Ni3PtSi2 in P4mm by r2SCAN meta-GGA => elastic stiffness constant C11 269 GPa, elastic stiffness constant C12 191 GPa, elastic stiffness constant C13 164 GPa, elastic stiffness constant C33 392 GPa, elastic stiffness constant C44 62.2 GPa, elastic stiffness constant C66 107 GPa
Gd3Au3Bi4 in I-43d by r2SCAN+rVV10 => elastic stiffness constant C11 128 GPa, elastic stiffness constant C12 55.8 GPa, elastic stiffness constant C44 41.5 GPa
AgVTe4 in C2/m by r2SCAN+rVV10 => elastic stiffness constant C46 7.3 GPa
Ca5MgCu2 in Immm by r2SCAN meta-GGA => elastic stiffness constant C44 14.2 GPa, elastic stiffness constant C55 16.7 GPa, elastic stiffness constant C66 5.1 GPa
HfTa5C4 in C2/m by r2SCAN meta-GGA => elastic stiffness constant C44 157 GPa, elastic stiffness constant C55 99.8 GPa, elastic stiffness constant C66 129 GPa, elastic stiffness constant C15 -9.1 GPa, elastic stiffness constant C25 -4.0 GPa, elastic stiffness constant C35 18.7 GPa
Mg4Pt2In5 in P2/m by r2SCAN meta-GGA => elastic stiffness constant C46 3.5 GPa
C26H22N2O10S2 in P-1 by r2SCAN+rVV10 => elastic stiffness constant C45 0.6 GPa, elastic stiffness constant C46 -1.6 GPa, elastic stiffness constant C56 0.6 GPa
Ni5Ir4 in I4/mmm by r2SCAN meta-GGA => elastic stiffness constant C11 460 GPa, elastic stiffness constant C12 108 GPa, elastic stiffness constant C13 199 GPa, elastic stiffness constant C33 433 GPa, elastic stiffness constant C44 164 GPa, elastic stiffness constant C66 79.3 GPa
YPd2Si in Pnma by r2SCAN meta-GGA => elastic stiffness constant C11 189 GPa, elastic stiffness constant C12 111 GPa, elastic stiffness constant C13 101 GPa, elastic stiffness constant C22 238 GPa, elastic stiffness constant C23 93.0 GPa, elastic stiffness constant C33 193 GPa
ordered SrIn0.75Al0.25 in Pmm2 by r2SCAN meta-GGA => elastic stiffness constant C44 28.9 GPa, elastic stiffness constant C55 14.0 GPa, elastic stiffness constant C66 31.7 GPa
Fe5RhPt4 in Pmmm by r2SCAN meta-GGA => elastic stiffness constant C44 127 GPa, elastic stiffness constant C55 58.3 GPa, elastic stiffness constant C66 126 GPa
Ta6MnGa in Pm-3 by r2SCAN meta-GGA => elastic stiffness constant C11 365 GPa, elastic stiffness constant C12 93.1 GPa, elastic stiffness constant C44 88.6 GPa
Sr3Bi2V3O14 in P-1 by r2SCAN meta-GGA => elastic stiffness constant C45 3.8 GPa, elastic stiffness constant C46 -11.1 GPa, elastic stiffness constant C56 3.3 GPa
C15H11NO in P-1 by r2SCAN+rVV10 => elastic stiffness constant C45 1.3 GPa, elastic stiffness constant C46 -0.3 GPa, elastic stiffness constant C56 -1.1 GPa
C12H11Br2CuN3 in P21 by r2SCAN+rVV10 => elastic stiffness constant C44 5.3 GPa, elastic stiffness constant C55 7.3 GPa, elastic stiffness constant C66 3.6 GPa, elastic stiffness constant C15 -0.7 GPa, elastic stiffness constant C25 -0.7 GPa, elastic stiffness constant C35 1.2 GPa
CaZnAsF in P4/nmm by r2SCAN meta-GGA => elastic stiffness constant C11 152 GPa, elastic stiffness constant C12 22.7 GPa, elastic stiffness constant C13 38.7 GPa, elastic stiffness constant C33 97.0 GPa, elastic stiffness constant C44 30.1 GPa, elastic stiffness constant C66 22.2 GPa
C18H14N4 in P-1 by r2SCAN+rVV10 => elastic stiffness constant C44 4.9 GPa, elastic stiffness constant C55 13.2 GPa, elastic stiffness constant C66 12.3 GPa, elastic stiffness constant C14 4.5 GPa, elastic stiffness constant C15 7.4 GPa, elastic stiffness constant C16 7.6 GPa
KIn5S8 in C2/m by r2SCAN meta-GGA => elastic stiffness constant C44 17.3 GPa, elastic stiffness constant C55 15.7 GPa, elastic stiffness constant C66 10.1 GPa, elastic stiffness constant C15 -2.7 GPa, elastic stiffness constant C25 2.0 GPa, elastic stiffness constant C35 1.1 GPa
Ge3As2P in C2/m by r2SCAN+rVV10 => elastic stiffness constant C11 41.7 GPa, elastic stiffness constant C12 31.3 GPa, elastic stiffness constant C13 17.8 GPa, elastic stiffness constant C22 144 GPa, elastic stiffness constant C23 13.7 GPa, elastic stiffness constant C33 99.4 GPa
MgTi6S12 in C2/m by r2SCAN meta-GGA => elastic stiffness constant C46 -14.7 GPa
FeSn2O2Cl2 in C2/m by r2SCAN+U+rVV10 => elastic stiffness constant C44 14.0 GPa, elastic stiffness constant C55 12.2 GPa, elastic stiffness constant C66 34.0 GPa, elastic stiffness constant C15 -0.9 GPa, elastic stiffness constant C25 -2.6 GPa, elastic stiffness constant C35 -1.8 GPa
V3W2Mo3 in Immm by r2SCAN meta-GGA => elastic stiffness constant C44 140 GPa, elastic stiffness constant C55 79.7 GPa, elastic stiffness constant C66 69.4 GPa
Ba2MgF6 in P-3m1 by r2SCAN meta-GGA => elastic stiffness constant C11 133 GPa, elastic stiffness constant C12 47.0 GPa, elastic stiffness constant C13 56.9 GPa, elastic stiffness constant C33 126 GPa, elastic stiffness constant C44 39.7 GPa, elastic stiffness constant C14 -7.0 GPa
Ba4Zn3Si5 in P-6m2 by r2SCAN meta-GGA => elastic stiffness constant C11 83.4 GPa, elastic stiffness constant C13 29.6 GPa, elastic stiffness constant C33 87.9 GPa, elastic stiffness constant C44 34.4 GPa